Calculations on a pair made of silicon substituting for hafnium and titanium substituting for hafnium in HfO2 (space group Pca21) (lowest-energy structure taken separately for each charge) with HSE06 (remark: the supercell may bias an open shell's anisotropy; not checked against measurements) yield a minimum principal component of the elastic dipole tensor, charge state -1, Fermi level at the valence band maximum (positive for expansion) of -15.3 eV, a middle principal elastic dipole moment at charge -1, Fermi level at VBM (sign convention: positive expands the crystal) of -10.1 eV and a largest principal elastic dipole component, q = -1, Fermi level referenced to and set at the VBM (positive sign for lattice dilation) of 5.3 eV. With DD-r2SCAN, we obtain for Si on Hf's site next to interstitial H in HfSiO4 (space group I41/amd) (in its lowest form at each charge) (remark: not checked against measurements) a minimum principal component of the elastic dipole tensor, charge state +1, Fermi level at the valence band maximum (positive for expansion) of -20.9 eV, a middle principal elastic dipole moment at charge +1, Fermi level at VBM (sign convention: positive expands the crystal) of -9.6 eV and a largest principal elastic dipole component, q = +1, Fermi level referenced to and set at the VBM (positive sign for lattice dilation) of 10.8 eV. With r2SCAN, we obtain for a pair made of magnesium substituting for zirconium and titanium substituting for zirconium in monoclinic ZrO2 (space group P21/c) (lowest-energy structure taken separately for each charge) (remark: not checked against measurements) a lowest eigenvalue of the elastic dipole tensor in charge state 0 (positive for lattice expansion) of -14.0 eV, a P2 (q = 0), elastic dipole tensor eigenvalue with P1 ≤ P2 ≤ P3 (positive for expansion) of -6.9 eV and an elastic dipole tensor, max. principal value (q = 0, > 0 for expansion) of -0.7 eV. Calculations on a pair made of sulfur substituting for arsenic and a gallium vacancy in GaAs (lowest-energy structure taken separately for each charge) with r2SCAN yield a minimum principal component of the elastic dipole tensor, charge state -2, Fermi level at the valence band maximum (positive for expansion) of -8.3 eV, a middle principal elastic dipole moment at charge -2, Fermi level at VBM (sign convention: positive expands the crystal) of -8.3 eV and a largest principal elastic dipole component, q = -2, Fermi level referenced to and set at the VBM (positive sign for lattice dilation) of -6.2 eV. With DD-r2SCAN, we obtain for a pair made of lanthanum substituting for zirconium and scandium substituting for hafnium in ordered Hf0.5Zr0.5O2 (space group Pc) (alloy with ordered site occupancies, energetically preferred defect structure taken separately for each charge) (remark: the pair may not be bound; not checked against measurements) a minimum principal component of the elastic dipole tensor, charge state -2, Fermi level at the valence band maximum (positive for expansion) of 14.2 eV, a middle principal elastic dipole moment at charge -2, Fermi level at VBM (sign convention: positive expands the crystal) of 21.2 eV and a largest principal elastic dipole component, q = -2, Fermi level referenced to and set at the VBM (positive sign for lattice dilation) of 28.1 eV. Calculations on a pair made of tin substituting for silicon and sodium at an interstitial site in α-quartz SiO2 (space group P3221) (lowest-energy structure taken separately for each charge) with DD-r2SCAN (remark: not checked against measurements) yield a minimum principal component of the elastic dipole tensor, charge state +1, Fermi level at the valence band maximum (positive for expansion) of 0.1 eV, a middle principal elastic dipole moment at charge +1, Fermi level at VBM (sign convention: positive expands the crystal) of 5.5 eV and a largest principal elastic dipole component, q = +1, Fermi level referenced to and set at the VBM (positive sign for lattice dilation) of 11.8 eV. With PBEsol, we obtain for a pair made of sulfur substituting for oxygen and an oxygen vacancy in ZnO (in the lowest-lying minimum on its diffusion path) (remark: a rival form or path lies close; not checked against measurements) a minimum principal component of the elastic dipole tensor, charge state +2, Fermi level at the valence band maximum (positive for expansion) of 19.3 eV, a middle principal elastic dipole moment at charge +2, Fermi level at VBM (sign convention: positive expands the crystal) of 24.2 eV and a largest principal elastic dipole component, q = +2, Fermi level referenced to and set at the VBM (positive sign for lattice dilation) of 25.6 eV. Calculations on sulfur substituting for arsenic in CuAu-type In0.5Ga0.5As (alloy with ordered site occupancies, energetically preferred defect structure taken separately for each charge) with HSE06 (remark: not checked against measurements) yield a minimum principal component of the elastic dipole tensor, charge state +1, Fermi level at the valence band maximum (positive for expansion) of -2.5 eV, a middle principal elastic dipole moment at charge +1, Fermi level at VBM (sign convention: positive expands the crystal) of -0.3 eV and a largest principal elastic dipole component, q = +1, Fermi level referenced to and set at the VBM (positive sign for lattice dilation) of 0.7 eV. With HSE06, we obtain for a pair made of phosphorus substituting for carbon and vanadium substituting for silicon in 4H-SiC (space group P63mc) (lowest-energy structure taken separately for each charge) (remark: not checked against measurements) a minimum principal component of the elastic dipole tensor, charge state +1, Fermi level at the valence band maximum (positive for expansion) of 6.1 eV, a middle principal elastic dipole moment at charge +1, Fermi level at VBM (sign convention: positive expands the crystal) of 25.4 eV and a largest principal elastic dipole component, q = +1, Fermi level referenced to and set at the VBM (positive sign for lattice dilation) of 25.7 eV. With HSE06, we obtain for a pair made of hafnium substituting for aluminum and hydrogen at an interstitial site in AlN (lowest-energy structure taken separately for each charge) (remark: not checked against measurements) a lowest eigenvalue of the elastic dipole tensor in charge state 0 (positive for lattice expansion) of 13.2 eV, a P2 (q = 0), elastic dipole tensor eigenvalue with P1 ≤ P2 ≤ P3 (positive for expansion) of 13.5 eV and an elastic dipole tensor, max. principal value (q = 0, > 0 for expansion) of 16.8 eV. Calculations on Au on Si's site next to Bi on Si's site in diamond cubic Si (space group Fd-3m) (in its lowest form at each charge) with DD-r2SCAN yield a minimum principal component of the elastic dipole tensor, charge state -1, Fermi level at the valence band maximum (positive for expansion) of 6.4 eV, a middle principal elastic dipole moment at charge -1, Fermi level at VBM (sign convention: positive expands the crystal) of 13.0 eV and a largest principal elastic dipole component, q = -1, Fermi level referenced to and set at the VBM (positive sign for lattice dilation) of 15.4 eV. Calculations on P on Si's site next to interstitial H in Si2N2O (space group Cmc21) (in its lowest form at each charge) with HSE06 (remark: not checked against measurements) yield a minimum principal component of the elastic dipole tensor, charge state -2, Fermi level at the valence band maximum (positive for expansion) of 10.9 eV, a middle principal elastic dipole moment at charge -2, Fermi level at VBM (sign convention: positive expands the crystal) of 14.7 eV and a largest principal elastic dipole component, q = -2, Fermi level referenced to and set at the VBM (positive sign for lattice dilation) of 21.8 eV. Calculations on a pair made of zinc substituting for gallium and hydrogen at an interstitial site in monoclinic Ga2O3 (lowest-energy structure taken separately for each charge) with r2SCAN (remark: the supercell may bias an open shell's anisotropy; not checked against measurements) yield a minimum principal component of the elastic dipole tensor, charge state +1, Fermi level at the valence band maximum (positive for expansion) of 5.1 eV, a middle principal elastic dipole moment at charge +1, Fermi level at VBM (sign convention: positive expands the crystal) of 5.3 eV and a largest principal elastic dipole component, q = +1, Fermi level referenced to and set at the VBM (positive sign for lattice dilation) of 7.8 eV. With HSE06, we obtain for a pair made of magnesium substituting for scandium and an oxygen vacancy in cubic Sc2O3 (lowest-energy structure taken separately for each charge) (remark: not checked against measurements) a minimum principal component of the elastic dipole tensor, charge state -1, Fermi level at the valence band maximum (positive for expansion) of -1.4 eV, a middle principal elastic dipole moment at charge -1, Fermi level at VBM (sign convention: positive expands the crystal) of -0.6 eV and a largest principal elastic dipole component, q = -1, Fermi level referenced to and set at the VBM (positive sign for lattice dilation) of 0.2 eV. Calculations on the arsenic–vacancy pair in Ge (lowest-energy structure taken separately for each charge) with HSE06 (remark: the spin is unsure) yield a minimum principal component of the elastic dipole tensor, charge state -1, Fermi level at the valence band maximum (positive for expansion) of -10.6 eV, a middle principal elastic dipole moment at charge -1, Fermi level at VBM (sign convention: positive expands the crystal) of -10.6 eV and a largest principal elastic dipole component, q = -1, Fermi level referenced to and set at the VBM (positive sign for lattice dilation) of -1.0 eV. With r2SCAN, we obtain for a pair made of aluminum substituting for lanthanum and zirconium substituting for lanthanum in A-type La2O3 (lowest-energy structure taken separately for each charge) (remark: not checked against measurements) a minimum principal component of the elastic dipole tensor, charge state +1, Fermi level at the valence band maximum (positive for expansion) of -23.0 eV, a middle principal elastic dipole moment at charge +1, Fermi level at VBM (sign convention: positive expands the crystal) of -18.1 eV and a largest principal elastic dipole component, q = +1, Fermi level referenced to and set at the VBM (positive sign for lattice dilation) of 0.9 eV. Calculations on a pair made of gallium substituting for aluminum and an oxygen vacancy in corundum (Al2O3) (lowest-energy structure taken separately for each charge) with HSE06 (remark: not checked against measurements) yield a lowest eigenvalue of the elastic dipole tensor in charge state 0 (positive for lattice expansion) of -1.9 eV, a P2 (q = 0), elastic dipole tensor eigenvalue with P1 ≤ P2 ≤ P3 (positive for expansion) of 2.6 eV and an elastic dipole tensor, max. principal value (q = 0, > 0 for expansion) of 5.8 eV. Calculations on interstitial Zr in alpha-quartz GeO2 (space group P3121) (in the lowest form on its migration path) with r2SCAN (remark: a rival form or path lies close; not checked against measurements) yield a minimum principal component of the elastic dipole tensor, charge state +4, Fermi level at the valence band maximum (positive for expansion) of -5.5 eV, a middle principal elastic dipole moment at charge +4, Fermi level at VBM (sign convention: positive expands the crystal) of -0.9 eV and a largest principal elastic dipole component, q = +4, Fermi level referenced to and set at the VBM (positive sign for lattice dilation) of 5.1 eV. Calculations on As on B's site next to Be on B's site in cubic BAs (space group F-43m) (in its lowest form at each charge) with HSE06 (remark: not checked against measurements) yield a lowest eigenvalue of the elastic dipole tensor in charge state 0 (positive for lattice expansion) of 17.7 eV, a P2 (q = 0), elastic dipole tensor eigenvalue with P1 ≤ P2 ≤ P3 (positive for expansion) of 21.8 eV and an elastic dipole tensor, max. principal value (q = 0, > 0 for expansion) of 21.9 eV. With r2SCAN, we obtain for helium at an interstitial site in Ta (space group Im-3m) (in the lowest-lying minimum on its diffusion path) (remark: the same calculation in PBEsol missed its lab check) a minimum principal component of the elastic dipole tensor (positive = expansive) of 6.7 eV, a median of the three elastic dipole tensor eigenvalues (positive when the crystal tends to expand) of 6.7 eV and a P1 (elastic dipole principal values ordered P1 ≥ P2 ≥ P3, positive for dilatation of the crystal) of 8.4 eV. With DD-r2SCAN, we obtain for a pair made of carbon substituting for boron and sulfur substituting for nitrogen in cubic BN (lowest-energy structure taken separately for each charge) (remark: not checked against measurements) a minimum principal component of the elastic dipole tensor, charge state +1, Fermi level at the valence band maximum (positive for expansion) of 19.8 eV, a middle principal elastic dipole moment at charge +1, Fermi level at VBM (sign convention: positive expands the crystal) of 19.8 eV and a largest principal elastic dipole component, q = +1, Fermi level referenced to and set at the VBM (positive sign for lattice dilation) of 32.7 eV. With HSE06, we obtain for chromium substituting for tin in cassiterite (SnO2) (lowest-energy structure taken separately for each charge) (remark: the supercell may bias an open shell's anisotropy; not checked against measurements) a lowest eigenvalue of the elastic dipole tensor in charge state 0 (positive for lattice expansion) of -12.8 eV, a P2 (q = 0), elastic dipole tensor eigenvalue with P1 ≤ P2 ≤ P3 (positive for expansion) of -11.5 eV and an elastic dipole tensor, max. principal value (q = 0, > 0 for expansion) of -9.3 eV. Calculations on a pair made of silicon substituting for gallium and a gallium vacancy in GaP (lowest-energy structure taken separately for each charge) with DD-r2SCAN (remark: not checked against measurements) yield a minimum principal component of the elastic dipole tensor, charge state -1, Fermi level at the valence band maximum (positive for expansion) of -12.6 eV, a middle principal elastic dipole moment at charge -1, Fermi level at VBM (sign convention: positive expands the crystal) of -6.6 eV and a largest principal elastic dipole component, q = -1, Fermi level referenced to and set at the VBM (positive sign for lattice dilation) of -5.2 eV. With HSE06, we obtain for Cd on Ga's site next to interstitial Li in wurtzite GaN (space group P63mc) (in its lowest form at each charge) (remark: not checked against measurements) a minimum principal component of the elastic dipole tensor, charge state +1, Fermi level at the valence band maximum (positive for expansion) of 14.0 eV, a middle principal elastic dipole moment at charge +1, Fermi level at VBM (sign convention: positive expands the crystal) of 17.0 eV and a largest principal elastic dipole component, q = +1, Fermi level referenced to and set at the VBM (positive sign for lattice dilation) of 17.1 eV.